With r²SCAN+rVV10, we obtain for the reaction La-O + NH3 → La-NH2 + H-O of one molecule with one La-O bond in La₂O₃ glass (typical 2.36 Å La–O bond, attacked La bonded to 6 O, leaving O to 4 La at angles 100°, 120°, 133° to the bond, transition state) (remark: a learned potential made the glass; other bonds change too; the attacked bond doesn't fully break; a higher saddle may lie on the way) a Bader charge on the attacked La atom of 2.06 e, a QTAIM charge of the leaving O atom of -1.38 e, a q_Bader(N of the molecule) of -1.45 e and a net Bader charge on the transferring H of 0.53 e.